Relaxed structures from a DFT study of Fe on B's site in Al7BN8 (Cm)

They can include metastable forms and reference structures, such as a clean host or a free molecule. Learned potentials proposed many of the starting structures, and made any amorphous part.

A periodic cell (Al42B5FeN48, charge -1, atomic moments summing to 3.7 μB), relaxed in r2SCAN with forces of up to 0.22 eV/Å left:
96
Lattice="9.7657 0 0.0055 4.8829 -9.1373 0.0027 -0.0177 0 -10.5579" pbc="T T T"
N 8.001 -9.134 -10.519
Al 9.885 -9.136 -10.536
Al 5.004 -6.086 -10.535
N 12.9 -6.091 -10.537
Al 9.883 -3.057 -10.536
N 8.013 -3.048 -10.538
Al 0.002 0.001 -10.549
Al 7.378 -7.587 -9.676
N 10.41 -7.591 -9.675
Al 12.266 -7.587 -9.659
Al 2.485 -1.552 -9.705
Al 7.372 -1.553 -9.664
N 5.514 -1.547 -9.674
N 5.488 -7.631 -9.632
Al 2.486 -4.614 -9.641
N 10.367 -4.599 -9.625
N 5.483 -4.54 -9.627
Al 7.367 -4.526 -9.634
N 10.362 -1.51 -9.633
N 8.059 -7.413 -7.977
N 3.143 -1.719 -8
Al 4.896 -7.606 -7.854
Al 9.893 -7.572 -7.889
Al 4.987 -1.56 -7.889
Al 9.755 -1.557 -7.859
N 12.75 -7.481 -7.806
N 3.027 -4.758 -7.794
Al 4.939 -4.587 -7.849
Al 9.819 -4.558 -7.847
N 7.907 -4.379 -7.788
N 7.849 -1.66 -7.812
N 5.537 -6.1 -6.996
N 10.603 -6.067 -6.997
B 12.217 -6.094 -7.009
Al 7.383 -6.025 -7
Al 2.499 -3.113 -7.003
N 5.709 -3.066 -7.003
B 7.323 -3.047 -7.01
N 10.418 -3.046 -6.994
N 0.487 -0.023 -7.012
Fe 2.54 -0.007 -7.027
N 5.49 0 -6.991
Al 7.376 -0.001 -6.97
N 12.756 -6.097 -5.386
N 7.871 -3.04 -5.391
Al 4.882 -6.101 -5.278
N 8.006 -6.088 -5.253
Al 9.888 -6.089 -5.255
N 3.123 -3.041 -5.257
Al 5.003 -3.047 -5.257
Al 9.764 -3.036 -5.275
Al 0.058 -0.005 -5.238
Al 4.906 0 -5.214
N 7.95 0 -5.215
N 7.949 -9.117 -5.036
N 5.498 -4.598 -4.361
Al 7.379 -4.587 -4.37
Al 2.497 -4.545 -4.377
N 10.382 -4.538 -4.358
N 5.481 -7.593 -4.341
Al 7.371 -7.551 -4.286
N 10.396 -7.608 -4.333
Al 12.257 -7.631 -4.344
Al 2.496 -1.564 -4.303
N 5.513 -1.528 -4.336
Al 7.374 -1.506 -4.347
N 10.371 -1.547 -4.338
Al 4.954 -7.623 -2.564
Al 9.839 -7.59 -2.567
Al 4.959 -4.563 -2.585
Al 9.84 -4.574 -2.583
Al 4.955 -1.545 -2.57
Al 9.84 -1.513 -2.563
N 12.807 -7.743 -2.501
N 7.923 -7.446 -2.462
N 7.927 -4.677 -2.533
N 3.045 -4.462 -2.541
N 3.038 -1.687 -2.475
N 7.927 -1.397 -2.504
N 5.556 -9.136 -1.71
N 10.587 -9.136 -1.739
N 5.706 -6.084 -1.733
B 7.355 -6.077 -1.704
N 10.434 -6.077 -1.712
Al 12.273 -6.09 -1.699
B 2.471 -3.06 -1.717
N 5.549 -3.058 -1.713
N 10.588 -3.051 -1.733
Al 7.388 -3.048 -1.701
Al 2.514 0.001 -1.699
B 7.348 -0.002 -1.714
N 7.869 -6.051 -0.154
N 2.983 -3.092 -0.167
N 7.89 -0.003 -0.125
Al 9.769 -6.091 0.003
Al 4.883 -3.049 0

A periodic cell (Al42B5FeN48, charge +1, atomic moments summing to 3.7 μB), relaxed in r2SCAN:
96
Lattice="9.7657 0 0.0055 4.8829 -9.1373 0.0027 -0.0177 0 -10.5579" pbc="T T T"
Al 4.999 -6.08 -10.544
N 12.895 -6.095 -10.535
Al 9.881 -3.058 -10.542
N 8.011 -3.044 -10.537
N 3.119 -0.001 -10.524
Al 5 0.001 -10.542
Al 7.363 -7.598 -9.713
N 10.383 -7.588 -9.654
Al 12.255 -7.587 -9.668
Al 7.37 -1.551 -9.671
Al 2.478 -1.541 -9.718
N 5.497 -1.549 -9.657
N 5.484 -7.634 -9.641
Al 2.483 -4.616 -9.648
N 10.367 -4.596 -9.625
N 5.485 -4.541 -9.628
Al 7.366 -4.524 -9.645
N 10.366 -1.504 -9.638
Al 4.901 -7.55 -7.89
Al 9.886 -7.575 -7.881
N 7.976 -7.515 -7.924
Al 4.943 -4.581 -7.857
Al 9.825 -4.558 -7.854
N 3.089 -1.623 -7.928
Al 5.003 -1.56 -7.885
Al 9.779 -1.589 -7.886
N 12.765 -7.503 -7.801
N 3.03 -4.747 -7.797
N 7.912 -4.392 -7.793
N 7.876 -1.639 -7.804
N 5.537 -6.091 -6.992
N 10.593 -6.078 -7
B 12.219 -6.088 -6.988
Al 7.375 -6.006 -6.978
Al 2.488 -3.134 -6.98
N 5.707 -3.058 -7.004
B 7.334 -3.049 -6.993
N 10.417 -3.047 -6.988
N 0.663 -0.003 -7.015
Fe 2.543 -0.003 -7.016
N 5.462 0.001 -6.99
Al 7.347 -0.001 -6.976
N 12.749 -6.096 -5.396
N 7.864 -3.042 -5.399
Al 4.879 -6.09 -5.272
N 8.012 -6.092 -5.252
Al 5.009 -3.051 -5.25
N 3.128 -3.045 -5.256
Al 9.76 -3.047 -5.268
Al 9.893 -6.086 -5.248
Al 0.085 0 -5.191
Al 4.922 0.001 -5.212
N 7.986 0 -5.249
N 7.905 -9.136 -5.141
N 5.5 -4.596 -4.358
Al 7.38 -4.591 -4.36
Al 2.497 -4.547 -4.363
N 10.383 -4.54 -4.356
Al 7.381 -1.504 -4.35
N 5.492 -7.585 -4.344
N 10.389 -7.622 -4.34
Al 12.264 -7.633 -4.347
Al 7.372 -7.537 -4.284
Al 2.486 -1.599 -4.289
N 10.373 -1.552 -4.34
N 5.505 -1.515 -4.343
Al 4.953 -7.621 -2.56
Al 9.846 -7.595 -2.561
Al 4.96 -4.56 -2.58
Al 9.842 -4.578 -2.578
Al 4.962 -1.542 -2.563
Al 9.836 -1.516 -2.557
N 12.807 -7.743 -2.512
N 7.929 -7.465 -2.477
N 7.927 -4.688 -2.527
N 3.045 -4.45 -2.53
N 3.045 -1.674 -2.483
N 7.925 -1.396 -2.514
N 5.712 -6.085 -1.735
B 7.349 -6.072 -1.712
N 10.435 -6.082 -1.712
Al 12.272 -6.09 -1.701
B 2.465 -3.069 -1.715
N 5.552 -3.054 -1.714
N 10.594 -3.051 -1.733
Al 7.389 -3.049 -1.703
N 0.67 0.001 -1.715
Al 2.51 -0.001 -1.703
N 5.708 0.001 -1.738
B 7.341 -0.002 -1.723
N 7.871 -6.06 -0.142
N 2.987 -3.081 -0.147
N 7.874 -0.001 -0.128
Al 9.77 -6.083 -0.003
Al 4.886 -3.055 -0.006
Al 0.004 0 -0.004

A periodic cell (Al42B5FeN48, charge +3, atomic moments summing to 1.9 μB), relaxed in r2SCAN with forces of up to 0.12 eV/Å left:
96
Lattice="9.7657 0 0.0055 4.8829 -9.1373 0.0027 -0.0177 0 -10.5579" pbc="T T T"
Al 4.995 -6.077 -10.546
N 12.893 -6.096 -10.535
Al 9.878 -3.061 -10.544
N 8.011 -3.043 -10.537
N 3.123 0 -10.532
Al 5.003 -0.001 -10.546
Al 7.343 -7.615 -9.752
Al 2.461 -1.522 -9.753
Al 12.245 -7.585 -9.675
Al 2.481 -4.618 -9.652
Al 7.362 -1.554 -9.678
N 5.483 -7.64 -9.637
N 10.361 -7.586 -9.647
N 10.37 -4.593 -9.627
N 5.487 -4.545 -9.63
Al 7.363 -4.521 -9.649
N 5.478 -1.552 -9.65
N 10.367 -1.499 -9.635
N 7.956 -7.64 -7.858
Al 9.95 -7.589 -7.866
Al 4.882 -7.531 -7.902
Al 4.95 -4.581 -7.864
Al 9.832 -4.556 -7.861
Al 9.765 -1.607 -7.9
N 3.074 -1.497 -7.859
Al 5.067 -1.548 -7.87
N 12.761 -7.491 -7.802
N 3.04 -4.726 -7.802
N 7.921 -4.412 -7.799
N 7.876 -1.645 -7.805
N 5.537 -6.099 -6.992
N 10.588 -6.07 -6.992
B 12.214 -6.086 -6.978
Al 2.477 -3.15 -6.952
N 5.705 -3.068 -6.997
B 7.333 -3.049 -6.981
N 10.421 -3.038 -6.989
N 0.754 -0.002 -7.013
Fe 2.537 0.001 -7.013
N 5.505 0 -6.989
Al 7.37 0 -6.979
Al 7.358 -5.986 -6.949
N 12.74 -6.095 -5.401
N 7.856 -3.043 -5.404
Al 4.869 -6.089 -5.27
N 8.015 -6.093 -5.252
N 3.132 -3.047 -5.254
Al 9.751 -3.048 -5.268
N 3.005 -0.003 -5.291
N 7.985 -0.001 -5.251
Al 9.894 -6.079 -5.239
Al 5.011 -3.059 -5.244
Al 0.068 -0.002 -5.174
Al 4.974 -0.001 -5.234
N 5.497 -7.591 -4.352
Al 2.493 -4.552 -4.352
N 5.499 -4.604 -4.357
N 10.38 -4.533 -4.355
N 10.374 -7.626 -4.344
Al 12.258 -7.633 -4.345
Al 7.356 -7.501 -4.277
Al 7.377 -4.587 -4.349
Al 2.473 -1.639 -4.279
N 5.493 -1.515 -4.347
Al 7.376 -1.505 -4.347
N 10.379 -1.548 -4.348
Al 4.95 -7.624 -2.557
Al 9.852 -7.599 -2.557
Al 4.96 -4.556 -2.578
Al 9.844 -4.582 -2.575
Al 4.97 -1.54 -2.56
Al 9.833 -1.514 -2.554
N 12.806 -7.742 -2.516
N 7.934 -7.481 -2.488
N 7.927 -4.699 -2.518
N 3.043 -4.439 -2.522
N 3.051 -1.659 -2.49
N 7.923 -1.395 -2.518
N 5.714 -6.089 -1.736
B 7.336 -6.064 -1.718
N 10.435 -6.086 -1.71
Al 12.27 -6.089 -1.702
B 2.453 -3.071 -1.719
N 5.553 -3.053 -1.714
Al 7.388 -3.049 -1.703
N 10.597 -3.048 -1.734
N 0.667 0 -1.713
Al 2.505 -0.001 -1.711
N 5.711 -0.001 -1.737
B 7.338 0 -1.727
N 7.872 -6.063 -0.132
N 2.989 -3.075 -0.134
N 7.861 0 -0.127
Al 9.772 -6.076 -0.004
Al 4.889 -3.061 -0.008
Al 9.754 -0.001 -0.004

A periodic cell (Al42B5FeN48, charge -3, atomic moments summing to 3.7 μB), relaxed in r2SCAN with forces of up to 0.16 eV/Å left:
96
Lattice="9.7657 0 0.0055 4.8829 -9.1373 0.0027 -0.0177 0 -10.5579" pbc="T T T"
Al 9.858 -9.122 -10.534
Al 4.979 -6.099 -10.54
N 12.871 -6.079 -10.52
N 3.095 -0.009 -10.497
N 10.379 -7.578 -9.656
N 5.479 -4.547 -9.65
Al 7.368 -4.531 -9.706
Al 2.487 -1.562 -9.678
N 5.507 -1.539 -9.694
Al 7.372 -1.548 -9.733
N 5.471 -7.635 -9.627
Al 7.361 -7.606 -9.639
Al 12.239 -7.568 -9.63
Al 2.483 -4.595 -9.634
N 10.368 -4.59 -9.623
N 10.366 -1.52 -9.634
N 3.137 -1.728 -7.964
Al 4.873 -7.59 -7.859
Al 9.868 -7.576 -7.868
N 8.023 -7.426 -7.923
Al 4.935 -4.584 -7.868
N 7.901 -4.394 -7.872
N 7.848 -1.65 -7.89
Al 4.986 -1.564 -7.906
Al 9.747 -1.563 -7.866
N 12.734 -7.472 -7.782
N 3.021 -4.759 -7.787
Al 9.81 -4.546 -7.845
B 7.33 -3.046 -7.088
N 5.534 -6.09 -7.001
N 10.592 -6.069 -6.992
B 12.213 -6.099 -7
Al 7.384 -5.986 -6.977
Al 2.484 -3.123 -6.973
N 5.691 -3.07 -7.049
N 10.405 -3.044 -6.969
N 0.47 -0.006 -7.039
Fe 2.543 -0.008 -7.009
N 5.491 -0.009 -6.993
Al 7.384 -0.034 -6.964
N 7.839 -3.039 -5.61
N 12.777 -6.104 -5.382
Al 4.912 -6.087 -5.266
Al 5.045 -3.047 -5.267
Al 9.888 -6.085 -5.241
N 8.011 -6.048 -5.228
N 3.149 -3.046 -5.248
Al 9.702 -3.039 -5.211
Al 0.065 -0.005 -5.248
Al 4.95 -0.013 -5.194
N 7.951 -0.042 -5.198
N 7.998 -9.124 -5.029
N 5.528 -4.588 -4.363
N 10.417 -4.558 -4.365
Al 2.517 -4.548 -4.357
N 10.407 -1.52 -4.361
Al 12.271 -7.65 -4.331
N 5.493 -7.596 -4.347
N 10.409 -7.607 -4.327
Al 7.39 -7.547 -4.28
Al 7.455 -4.458 -4.289
Al 2.515 -1.564 -4.289
Al 7.454 -1.64 -4.268
N 5.55 -1.539 -4.334
Al 4.942 -7.653 -2.565
Al 9.823 -7.564 -2.56
Al 5.01 -4.575 -2.582
Al 9.743 -4.501 -2.614
Al 9.741 -1.586 -2.604
Al 5.006 -1.533 -2.567
N 12.799 -7.667 -2.492
N 3.084 -4.445 -2.527
N 3.076 -1.696 -2.463
N 7.914 -7.525 -2.447
N 7.864 -4.9 -2.428
N 7.868 -1.179 -2.402
Al 7.481 -3.047 -1.906
N 10.557 -9.084 -1.716
B 12.223 -9.059 -1.689
B 7.351 -6.155 -1.682
N 5.675 -6.138 -1.714
N 10.414 -6.035 -1.719
Al 12.255 -6.041 -1.701
B 2.496 -3.055 -1.711
N 5.596 -3.057 -1.732
N 10.639 -3.051 -1.717
N 0.652 -0.044 -1.723
Al 2.494 -0.044 -1.692
N 3.012 -3.084 -0.15
N 12.76 -9.081 -0.078
N 7.856 -6.111 -0.115
N 8.03 -3.048 -0.062
Al 9.754 -6.078 -0.006
Al 9.896 -3.054 0
Al 4.914 -3.05 -0.034
Al 0.007 -0.009 0.001

A periodic cell (Al42B5FeN48, charge -2, atomic moments summing to 2.8 μB), relaxed in r2SCAN with forces of up to 0.18 eV/Å left:
96
Lattice="9.7657 0 0.0055 4.8829 -9.1373 0.0027 -0.0177 0 -10.5579" pbc="T T T"
Al 4.858 -3.04 -10.551
Al 5 -6.079 -10.537
Al 9.743 -6.098 -10.548
N 12.895 -6.086 -10.534
N 8.011 -3.052 -10.537
Al 9.882 -3.058 -10.533
Al 0.007 0.001 -10.55
N 3.118 0 -10.532
Al 5 0 -10.537
Al 7.372 -7.592 -9.678
N 10.411 -7.596 -9.675
Al 12.264 -7.585 -9.654
Al 7.379 -1.553 -9.657
Al 2.489 -1.547 -9.683
N 5.527 -1.542 -9.678
N 5.48 -7.624 -9.642
Al 2.483 -4.607 -9.631
N 10.362 -4.601 -9.623
N 5.48 -4.535 -9.625
Al 7.366 -4.532 -9.628
N 10.364 -1.512 -9.639
N 8.062 -7.331 -8.025
N 3.18 -1.809 -8.031
Al 4.9 -7.595 -7.857
Al 9.862 -7.583 -7.886
Al 4.979 -1.554 -7.889
Al 9.783 -1.542 -7.853
N 12.746 -7.473 -7.809
N 3.02 -4.773 -7.787
Al 4.929 -4.571 -7.845
Al 9.812 -4.566 -7.843
N 7.903 -4.367 -7.784
N 7.862 -1.667 -7.812
N 5.314 -9.136 -7.019
N 5.533 -6.083 -6.995
N 10.6 -6.076 -6.998
B 12.211 -6.103 -7.017
Al 7.38 -6.021 -6.997
Al 2.498 -3.118 -7.001
N 5.718 -3.06 -7
N 10.417 -3.053 -6.993
B 7.327 -3.037 -7.018
Fe 2.553 -0.003 -7.049
N 5.508 0 -6.991
Al 7.399 -0.002 -6.967
N 12.759 -6.102 -5.382
N 7.877 -3.038 -5.385
Al 4.882 -6.1 -5.278
Al 9.887 -6.095 -5.258
N 3.124 -3.054 -5.252
Al 5.005 -3.043 -5.26
Al 9.766 -3.037 -5.276
Al 0.084 0 -5.25
N 8.006 -6.083 -5.249
Al 4.886 -0.001 -5.222
N 7.962 0 -5.204
N 3.085 -0.001 -4.96
Al 2.498 -4.555 -4.377
N 5.499 -4.594 -4.36
Al 7.38 -4.584 -4.373
N 10.382 -4.543 -4.357
N 5.485 -7.586 -4.339
Al 7.377 -7.565 -4.3
N 10.403 -7.607 -4.334
Al 12.261 -7.634 -4.344
Al 2.494 -1.573 -4.302
N 10.368 -1.551 -4.336
N 5.52 -1.53 -4.336
Al 7.379 -1.504 -4.347
Al 4.956 -7.622 -2.568
Al 9.832 -7.593 -2.574
Al 4.954 -4.562 -2.586
Al 9.837 -4.576 -2.583
Al 4.948 -1.544 -2.576
Al 9.84 -1.515 -2.564
N 12.807 -7.744 -2.496
N 7.918 -7.436 -2.464
N 7.924 -4.67 -2.537
N 3.042 -4.469 -2.541
N 3.033 -1.703 -2.468
N 7.926 -1.396 -2.498
N 5.557 -9.136 -1.715
N 5.702 -6.081 -1.735
B 7.355 -6.078 -1.706
N 10.43 -6.081 -1.71
Al 12.269 -6.092 -1.697
B 2.472 -3.062 -1.709
N 5.545 -3.056 -1.712
N 10.584 -3.055 -1.732
Al 7.385 -3.047 -1.698
Al 2.516 0 -1.711
N 5.703 0.001 -1.743
B 7.349 -0.002 -1.711
N 7.862 -6.049 -0.166
N 2.977 -3.09 -0.17
N 7.896 -0.001 -0.124

A periodic cell (Al42B5FeN48, charge -2, atomic moments summing to 4.1 μB), relaxed in r2SCAN with forces of up to 0.19 eV/Å left:
96
Lattice="9.7657 0 0.0055 4.8829 -9.1373 0.0027 -0.0177 0 -10.5579" pbc="T T T"
Al -0.003 -0.005 -10.554
Al 9.871 -9.127 -10.533
Al 4.993 -6.093 -10.536
N 12.886 -6.085 -10.529
Al 9.88 -3.059 -10.546
N 3.106 -0.004 -10.511
Al 7.376 -7.599 -9.651
N 10.398 -7.583 -9.664
Al 7.371 -4.528 -9.671
Al 2.488 -1.557 -9.693
N 5.51 -1.543 -9.683
Al 7.372 -1.55 -9.701
N 5.485 -7.635 -9.631
Al 12.257 -7.577 -9.643
Al 2.488 -4.604 -9.635
N 10.37 -4.595 -9.622
N 5.484 -4.544 -9.639
N 10.365 -1.517 -9.636
N 3.129 -1.726 -7.98
Al 4.886 -7.602 -7.86
Al 9.88 -7.576 -7.879
N 8.043 -7.418 -7.941
Al 4.937 -4.587 -7.859
N 7.841 -1.656 -7.852
Al 4.977 -1.56 -7.898
Al 9.743 -1.566 -7.867
N 12.742 -7.476 -7.79
N 3.025 -4.758 -7.789
Al 9.814 -4.554 -7.846
N 7.903 -4.387 -7.832
N 5.535 -6.099 -7.001
N 10.595 -6.07 -6.994
B 12.216 -6.098 -6.994
Al 7.383 -6.004 -6.987
Al 2.489 -3.122 -6.985
N 5.693 -3.066 -7.028
B 7.321 -3.045 -7.048
N 10.408 -3.046 -6.98
N 0.476 -0.023 -7.032
Fe 2.534 -0.01 -7.018
N 5.491 -0.006 -6.992
Al 7.379 -0.017 -6.965
N 7.854 -3.039 -5.516
N 12.769 -6.101 -5.386
Al 4.9 -6.093 -5.274
Al 5.022 -3.047 -5.261
N 8.005 -6.066 -5.237
Al 9.886 -6.087 -5.248
N 3.134 -3.043 -5.25
Al 9.734 -3.036 -5.242
Al 0.068 -0.006 -5.248
Al 4.932 -0.007 -5.203
N 7.955 -0.02 -5.205
N 7.98 -9.113 -5.037
N 5.513 -4.593 -4.359
Al 2.503 -4.547 -4.37
N 10.395 -4.549 -4.361
N 10.393 -1.531 -4.352
N 5.485 -7.594 -4.344
Al 7.38 -7.55 -4.283
N 10.401 -7.606 -4.329
Al 12.263 -7.641 -4.338
Al 7.416 -4.524 -4.332
Al 2.511 -1.555 -4.3
Al 7.421 -1.57 -4.309
N 5.538 -1.535 -4.335
Al 4.949 -7.64 -2.563
Al 9.829 -7.576 -2.562
Al 4.984 -4.567 -2.58
Al 9.787 -4.534 -2.597
Al 9.792 -1.554 -2.586
Al 4.981 -1.535 -2.569
N 12.803 -7.701 -2.496
N 7.917 -7.49 -2.456
N 7.887 -4.813 -2.472
N 3.062 -4.448 -2.534
N 3.059 -1.69 -2.473
N 7.897 -1.264 -2.445
Al 7.441 -3.046 -1.811
N 10.57 -9.107 -1.725
B 12.227 -9.091 -1.7
N 5.689 -6.112 -1.723
B 7.349 -6.116 -1.692
N 10.421 -6.051 -1.716
Al 12.261 -6.064 -1.699
B 2.489 -3.065 -1.718
N 5.578 -3.054 -1.725
N 10.618 -3.052 -1.721
N 0.663 -0.028 -1.72
Al 2.505 -0.024 -1.698
N 3.002 -3.088 -0.157
N 12.769 -9.108 -0.1
N 7.862 -6.084 -0.13
Al 9.761 -6.085 0.001
Al 4.902 -3.05 -0.018
N 8.029 -3.047 -0.029

A periodic cell (Al42B5FeN48, atomic moments summing to 4.5 μB), relaxed in r2SCAN with forces of up to 0.13 eV/Å left:
96
Lattice="9.7657 0 0.0055 4.8829 -9.1373 0.0027 -0.0177 0 -10.5579" pbc="T T T"
Al -0.003 -0.001 -10.556
Al 5 -6.083 -10.539
N 12.894 -6.09 -10.536
Al 9.882 -3.055 -10.537
N 8.011 -3.048 -10.538
N 3.118 0 -10.525
Al 5 -0.001 -10.54
Al 7.366 -7.6 -9.698
N 10.392 -7.59 -9.666
Al 12.257 -7.586 -9.664
Al 7.375 -1.552 -9.667
Al 2.483 -1.539 -9.701
N 5.51 -1.549 -9.669
N 5.484 -7.632 -9.636
Al 2.483 -4.613 -9.642
N 10.366 -4.597 -9.625
N 5.484 -4.541 -9.628
Al 7.365 -4.525 -9.639
N 10.367 -1.507 -9.634
Al 4.884 -7.575 -7.874
Al 9.896 -7.58 -7.883
N 8.014 -7.483 -7.941
Al 4.941 -4.585 -7.853
N 3.13 -1.654 -7.945
Al 5.012 -1.557 -7.887
Al 9.768 -1.564 -7.871
N 12.748 -7.485 -7.805
N 3.029 -4.747 -7.794
Al 9.824 -4.554 -7.85
N 7.911 -4.39 -7.791
N 7.865 -1.652 -7.808
N 5.535 -6.097 -6.995
N 10.591 -6.071 -6.996
B 12.21 -6.089 -7
Al 7.375 -6.018 -6.984
Al 2.492 -3.121 -6.987
N 5.708 -3.067 -7
B 7.327 -3.048 -7.002
N 10.418 -3.041 -6.992
N 0.567 -0.001 -7.02
Fe 2.523 0 -7.017
N 5.488 0 -6.99
Al 7.365 0 -6.974
N 12.751 -6.095 -5.394
N 7.869 -3.042 -5.396
Al 4.88 -6.096 -5.275
N 8.006 -6.092 -5.252
Al 5.003 -3.05 -5.252
N 3.122 -3.046 -5.255
Al 9.763 -3.042 -5.273
Al 9.886 -6.088 -5.248
Al 0.063 -0.001 -5.224
Al 4.925 0 -5.218
N 7.959 0 -5.229
N 3.051 0 -5.116
N 5.499 -4.598 -4.36
Al 7.38 -4.59 -4.365
Al 2.496 -4.547 -4.368
N 10.382 -4.54 -4.357
N 5.487 -7.593 -4.347
N 10.392 -7.615 -4.336
Al 12.26 -7.631 -4.344
Al 7.37 -7.55 -4.294
Al 2.488 -1.588 -4.296
N 5.509 -1.524 -4.34
Al 7.377 -1.507 -4.347
N 10.371 -1.546 -4.344
Al 4.958 -7.625 -2.566
Al 9.845 -7.594 -2.564
Al 4.962 -4.561 -2.583
Al 9.845 -4.577 -2.58
Al 4.962 -1.544 -2.568
Al 9.841 -1.514 -2.563
N 12.81 -7.743 -2.505
N 7.927 -7.459 -2.476
N 7.929 -4.684 -2.529
N 3.047 -4.453 -2.532
N 3.044 -1.679 -2.479
N 7.928 -1.395 -2.508
N 5.709 -6.087 -1.734
B 7.351 -6.077 -1.711
N 10.435 -6.082 -1.71
Al 12.273 -6.09 -1.7
B 2.468 -3.062 -1.713
N 5.552 -3.056 -1.713
N 10.593 -3.051 -1.731
Al 7.39 -3.048 -1.703
N 0.674 -0.001 -1.715
Al 2.513 0 -1.703
N 5.708 -0.001 -1.739
B 7.347 0 -1.718
N 2.986 -3.081 -0.15
N 7.868 -6.058 -0.147
N 7.885 0 -0.127
Al 9.768 -6.086 0.001
Al 4.886 -3.052 -0.003

A periodic cell (Al42B5FeN48, charge +2, atomic moments summing to 2.8 μB), relaxed in r2SCAN with forces of up to 0.11 eV/Å left:
96
Lattice="9.7657 0 0.0055 4.8829 -9.1373 0.0027 -0.0177 0 -10.5579" pbc="T T T"
Al 4.997 -6.08 -10.545
N 12.893 -6.098 -10.536
Al 9.877 -3.061 -10.544
N 8.009 -3.045 -10.536
N 3.119 -0.006 -10.523
Al 5.001 -0.002 -10.542
Al 7.351 -7.616 -9.722
Al 12.251 -7.589 -9.669
Al 2.483 -4.619 -9.652
N 5.49 -1.552 -9.653
Al 7.369 -1.554 -9.67
Al 2.466 -1.542 -9.732
N 5.484 -7.636 -9.636
N 10.368 -7.587 -9.646
N 10.369 -4.595 -9.626
N 5.484 -4.543 -9.631
Al 7.362 -4.523 -9.645
N 10.364 -1.506 -9.639
N 7.974 -7.563 -7.862
Al 9.923 -7.581 -7.865
Al 4.895 -7.541 -7.892
Al 4.943 -4.582 -7.862
Al 9.828 -4.561 -7.857
N 3.077 -1.592 -7.902
Al 5.025 -1.563 -7.88
Al 9.781 -1.601 -7.892
N 12.767 -7.503 -7.8
N 3.032 -4.746 -7.8
N 7.915 -4.405 -7.795
N 7.884 -1.646 -7.803
N 5.537 -6.093 -6.99
N 10.594 -6.076 -6.996
B 12.22 -6.086 -6.981
Al 7.366 -5.991 -6.954
Al 2.481 -3.151 -6.975
N 5.709 -3.064 -7.003
B 7.337 -3.052 -6.987
N 10.417 -3.051 -6.989
N 0.71 -0.011 -7.02
Fe 2.551 -0.012 -7.027
N 5.486 -0.006 -6.996
Al 7.363 -0.008 -6.981
N 12.747 -6.092 -5.397
N 7.861 -3.038 -5.399
Al 4.875 -6.085 -5.269
Al 5.012 -3.052 -5.251
N 3.132 -3.045 -5.261
Al 9.758 -3.046 -5.268
Al 4.963 -9.133 -5.182
N 7.906 -9.112 -5.226
Al 9.843 -9.128 -5.227
N 12.871 -9.135 -5.249
N 8.016 -6.078 -5.244
Al 9.895 -6.077 -5.243
N 5.498 -4.594 -4.355
Al 2.495 -4.546 -4.359
N 10.382 -4.534 -4.352
N 5.493 -7.584 -4.345
N 10.386 -7.619 -4.342
Al 12.264 -7.63 -4.348
Al 7.362 -7.509 -4.286
Al 7.377 -4.582 -4.35
Al 2.476 -1.617 -4.3
N 5.496 -1.507 -4.348
Al 7.379 -1.501 -4.349
N 10.375 -1.545 -4.346
Al 4.948 -7.622 -2.558
Al 9.849 -7.595 -2.56
Al 4.958 -4.556 -2.577
Al 9.84 -4.578 -2.575
Al 4.964 -1.536 -2.564
Al 9.835 -1.514 -2.556
N 12.803 -7.743 -2.515
N 7.93 -7.475 -2.487
N 7.923 -4.692 -2.517
N 3.041 -4.446 -2.528
N 3.046 -1.657 -2.499
N 7.923 -1.395 -2.517
N 5.548 -9.136 -1.71
Al 7.387 -9.136 -1.701
N 10.59 -9.134 -1.734
N 5.712 -6.087 -1.737
B 7.339 -6.072 -1.715
N 10.433 -6.083 -1.71
Al 12.27 -6.091 -1.702
B 2.455 -3.077 -1.72
N 5.549 -3.049 -1.716
Al 7.386 -3.047 -1.701
N 10.594 -3.049 -1.735
B 7.338 -0.001 -1.724
N 7.871 -6.067 -0.129
N 2.986 -3.078 -0.149
N 7.866 -0.002 -0.126
Al 9.77 -6.08 -0.002
Al 4.886 -3.058 -0.008
Al 9.761 -0.002 0.002
